DFT results

compound; symmetry; case; functional; lowest optical phonon at the zone centre (negative if imaginary) [cm⁻¹]
trigonal Pb2Be4S3Se3; P3m1; -; PET-MAD-S 1.6 (machine-learned potential); 10.31
rhombohedral Cs3Li3P2; R-3m; lattice parameters set to Cs3Li3As2 values; HSE06; 27.21
hexagonal CuS; P63mc; (0001) biaxial strain, ε = +1.2%; PET-OMat-S (machine-learned potential); 21.30
tetragonal HfCo2Ag; P4/mmm; -; PBEsol; 122.3